Calculated properties

Formula  Space group  Case  Theory  Remark  Result
hafnium titanium selenide (Hf₃TiSe₈)  Cmmm  -  LDA  -  formation energy per atom -0.94 eV atom⁻¹
Mg3Zn5O8  P3m1  +2% uniaxial strain along [1-100]  GGA-PBEsol  -  average Poisson strain -0.743 %
Nb-W-Al compound NbWAl₁₀  P312  -1.5% isotropic strain within the (0001) plane  GGA-PBEsol  -  energy difference ΔE with respect to the unstrained lattice 6.103 meV/atom; average in-plane stress (tensile positive) -4.313 GPa
lithium lanthanum vanadium oxide (LiLaV₂O₇)  I4̄m2  [110] axis strained uniaxially by +1%  PBEsol+U  doubtful  orientationally averaged effective hole mass (harmonic average) 1.353 m_e
niobium zirconium chromium nitride (NbZrCrN₃)  I4mm  -  r²SCAN  not the ground state  magnetization M 0.41 μ_B/atom
SnSiO₄  P2  -1% isotropic strain within the (001) plane  rigid-ion Morse (force field)  -  energy difference ΔE with respect to the unstrained lattice 0.343 meV/atom; average in-plane stress (tensile positive) -0.355 GPa
Nb-Ru-Co-Al compound NbRuCoAl  P4mm  [001] axis strained uniaxially by +2%  SevenNet-0 (machine-learned potential)  doubtful: it relaxed to a cell whose proportions differ from the given one's by over 8%  lowest optical phonon frequency at Γ (imaginary shown as negative) 87.78 cm^-1
Ag2Ga2Se3Te  P3m1  -  PBE+D3(BJ)  without LO-TO splitting  highest optical phonon frequency at Γ 254 cm^-1
niobium zinc aluminum silicide (Nb₄Zn₃Al₆Si₃)  Pmm2  +1% isotropic strain within the (010) plane  MACE-MPA-0 (machine-learned potential)  -  energy difference ΔE with respect to the unstrained lattice 2.130 meV/atom; average in-plane stress (tensile positive) 2.241 GPa
Ge₂Ga₂Te₅  R3m  +0.75% isotropic strain within the (0001) plane  rev-vdW-DF2  -  computed band-gap energy 0.00 eV
Zn₂SeTe  P4̄m2  under uniaxial strain of +2% in the [110] direction, other dimensions fixed  PET-MAD-S 1.6+D3(BJ) (machine-learned potential)  -  lowest optical phonon frequency at Γ (imaginary shown as negative) 67.98 cm^-1
CsMgI3  P63/mmc  -  r2SCAN+rVV10  -  orientationally averaged effective hole mass (harmonic average) 0.984 m_e
HfVCN  R3m  -  r²SCAN  -  electronic density of states near the Fermi level (within about 0.2 eV) 0.442 states/eV per atom; average Fermi velocity 4.067 10⁵ m/s
lutetium yttrium aluminum oxide (LuYAl₂O₆)  Fm3̄m  -  r²SCAN  -  volume 9.9 A^3/atom
cubic perovskite AgMgF3  Pm-3m  -  HSE06@PBE  -  computed smallest valence-to-conduction band gap at the same k-point 4.716 eV
SeO2  P41212  -  r2SCAN+D3(BJ)  -  computed band-gap energy 3.05 eV